Simulation summary

Compound; Case; Functional; Remark; Result
gaseous Co(CO)(NO)(CNMe); name: carbonyl(methyl isocyanide)(nitrosyl)cobalt; r2SCAN-D4//ωB97X-D3(BJ); "not checked against measurements; the double hybrid and the other functionals disagree"; adiabatic electron affinity (AEA) 1.50 eV
gaseous RuF5; name: ruthenium pentafluoride; B2GP-PLYP-D3(BJ)//ωB97X-D3(BJ); "not checked against measurements; a ground state's spin is unsure"; adiabatic electron affinity (AEA) 4.63 eV
gaseous SiN; name: silicon mononitride; r2SCAN-D4//ωB97X-D3(BJ); this method's mean absolute error is over its lab check's limit; adiabatic electron affinity (AEA) 2.75 eV
gaseous C2F5; name: pentafluoroethyl radical; PBE0-D3(BJ)//ωB97X-D3(BJ); this method's mean absolute error is over its lab check's limit; adiabatic electron affinity (AEA) 1.63 eV
gaseous MoF(OH); name: fluoro(hydroxo)molybdenum; CCSD(T)//ωB97X-D3(BJ); "not checked against measurements; a ground state's spin is unsure"; "adiabatic electron affinity (AEA) 1.00 eV; vertical electron detachment energy of the anion 1.58 eV"
gaseous SiH2(nPr); name: dihydrido(propyl)silicon; CCSD(T)//ωB97X-D3(BJ); -; adiabatic electron affinity (AEA) 1.25 eV
gaseous SeH(iPr); name: hydrido(isopropyl)selenium; ωB97M-V//ωB97X-D3(BJ); "not checked against measurements; the ion is at best metastable"; electron affinity (adiabatic, anion in loosely held pieces) -0.24 eV
gaseous NHtBu; name: tert-butylaminyl radical; ωB97M-V//ωB97X-D3(BJ); -; adiabatic electron affinity (AEA) 0.74 eV
gaseous Si(iBu)F2; name: difluoro(isobutyl)silicon; PBE0-D3(BJ)//ωB97X-D3(BJ); this method's mean absolute error is over its lab check's limit; adiabatic electron affinity (AEA) 1.54 eV
gaseous BCl2(NHtBu); name: (tert-butylamino)dichloroborane; r2SCAN-D4//ωB97X-D3(BJ); "not checked against measurements; the ion is at best metastable; a dipole-bound anion wouldn't show in this basis"; adiabatic electron affinity (AEA) -0.39 eV
gaseous TeMe(vinyl); name: methyl(vinyl)tellurium; B2GP-PLYP-D3(BJ)//ωB97X-D3(BJ); "not checked against measurements; the ion is at best metastable"; "electron affinity (adiabatic, anion in loosely held pieces) -0.18 eV; vertical detachment energy (VDE) of the anion as a loosely bound fragment complex 1.99 eV"
gaseous SiMeCl2; name: dichloro(methyl)silicon; r2SCAN-D4//ωB97X-D3(BJ); this method's mean absolute error is over its lab check's limit; adiabatic electron affinity (AEA) 1.97 eV